BaTa2Se2S4 (space group Cm), P = 2 GPa by HSE06 hybrid DFT -> lattice parameter a 11.63 angstrom, b lattice parameter 4.676 angstrom, lattice constant c 9.366 angstrom, density 5.427 g cm⁻³, mean NN distance 2.407 angstrom, shortest Ta–X distance (X in the first shell) 2.240 angstrom
tantalum niobium carbide TaNbC2 (space group P-3m1) by r2SCAN meta-GGA -> lattice parameter a 3.698 angstrom, lattice constant c 8.862 angstrom, density 9.427 g cm⁻³, mean NN distance 2.135 angstrom, shortest C–X distance (X in the first shell) 2.135 angstrom, maximum distance from C to its first-shell neighbors 2.230 angstrom
magnesium mercury telluride MgHgTe2 (space group Pmn21), uniaxial strain ε = -0.75% along [010] by HSE06 hybrid DFT -> lattice parameter a 4.618 angstrom, b lattice parameter 9.110 angstrom, lattice constant c 6.544 angstrom, density 5.791 g cm⁻³, mean NN distance 2.804 angstrom, shortest Hg–X distance (X in the first shell) 2.833 angstrom
Ti-Mn-Pt compound TiMn2Pt (space group P4/mmm), parallel spins by DFT (PBEsol) -> lattice parameter a 3.747 angstrom, lattice constant c 3.764 angstrom, density 11.09 g cm⁻³, mean NN distance 2.649 angstrom